First-principles data

| Crystal | Symmetry | System | Method | Remark | Result |
|---|---|---|---|---|---|
| Zr4CoGa3 | Pmm2 | - | PBEsol+DMFT | - | largest paramagnetic-state d-shell local moment at long times 0.168 μ_B; max. instantaneous d moment 1.483 μ_B; mass enhancement factor 1.074 |
| Ba₂SnTe₃ | C2/c, no. 15 | - | GLLB-SC | - | directional harmonic mean hole mass ⟨1/mh*⟩⁻¹ 1.064 m0 |
| LiMgPtSb | F4̄3m, no. 216 | - | RPA@r2SCAN | - | enthalpy of formation -0.65 eV atom⁻¹ |
| neon (Ne) | Im3̄m, no. 229 | - | WC | doubtful | directional harmonic mean hole mass ⟨1/mh*⟩⁻¹ 5.728 m0 |
| MgCd₅Se₂Te₄ | P3m1, no. 156 | - | GAM | - | c13 19.46 GPa; c33 57.78 GPa; c44 10.88 GPa; polycrystalline Poisson's ratio ν (Hill average) 0.322; longitudinal acoustic velocity (polycrystalline average) 3.159 km s⁻¹; shear sound speed (polycrystalline) 1.618 km s⁻¹ |
| α-nickel molybdate | - | (100) biaxial strain, ε = +1.6% | DFT-r2SCAN | - | mean atomic volume 12.3 Å3/atom |
| W₅Co | Cmmm, no. 65 | -1.5% uniaxial deformation along [100] | EAM (force field) | - | strain energy per atom 3.769 meV atom⁻¹; axial stress under uniaxial loading (tensile positive) -5.215 GPa |
| LiMgBi | Cmcm, no. 63 | - | PET-OMAD-S (machine-learned potential) | doubtful: it includes the strain energy of another functional's geometry | enthalpy of formation -0.10 eV atom⁻¹ |